First-principles data

hexagonal La2O3 (P-3m1), Hf on La's site next to Zr on La's site, charge +1, spin 1/2, about Cs symmetry, nucleus: La with 7 O at 2.39 to 2.65 Å, 4.0 Å from the atom with the most spin, mean of 2 alike
functional: PBEsol on HSE06 geometries
remark: this charge is never the stable one; the isotropic part lacks core polarization
isotropic HFCC for lanthanum-139: 19.6 MHz
anisotropic ¹³⁹La hyperfine coupling constant b (A∥ = a + 2b): 0.42 MHz